Simulation summary

We ran r2SCAN on MnPt [P4/mmm, #123] and found that its calculated density is 14.11 g/cm3, its energy relative to competing phases is -173 meV per atom, its cohesion energy is 5.21 eV per atom and its density of states at the Fermi level is 0.09 per eV per atom.
We ran r2SCAN on In₃O₂Y₆ [I4/mmm, #139] and found that its calculated density is 5.58 g/cm3, its energy relative to competing phases is 88 meV per atom, its cohesion energy is 4.91 eV per atom and its density of states at the Fermi level is 0.41 per eV per atom.
We ran r2SCAN on Co₂ScSi₂ [I4/mmm, #139] and found that its calculated density is 5.43 g/cm3, its energy relative to competing phases is -58 meV per atom, its cohesion energy is 5.27 eV per atom and its density of states at the Fermi level is 0.42 per eV per atom.
When FeSiZr [Pnma, #62] (treated as non-magnetic) is calculated with r2SCAN, the calculated density is 6.58 g/cm3, the cohesion energy is 5.63 eV per atom and the density of states at the Fermi level is 0.325 per eV per atom.
When NbO₆TiY [P2₁/c, #14] is calculated with r2SCAN, the calculated density is 5.12 g/cm3, the energy relative to competing phases is 7 meV per atom and the cohesion energy is 7.00 eV per atom.
When BaMg31Ru32P32 [Cm] (no spin) is calculated with r2SCAN, the calculated density is 5.98 g/cm3, the cohesion energy is 4.47 eV per atom and the density of states at the Fermi level is 0.415 per eV per atom.
When CNZr₄ [I4₁md, #109] is calculated with r2SCAN, the calculated density is 6.49 g/cm3, the energy relative to competing phases is 32 meV per atom, the cohesion energy is 6.89 eV per atom and the density of states at the Fermi level is 0.62 per eV per atom.
We ran r2SCAN+rVV10 on ordered In₁.₇₅Ga₀.₂₅Se₅ [Cm, #8] and found that its calculated density is 5.32 g/cm3, its energy relative to competing phases is 50 meV per atom and its cohesion energy is 3.14 eV per atom.